PET-OMAD-S (machine-learned potential) gives TaMoN2 in P-6m2 a volume of 10.2 Å³ per atom.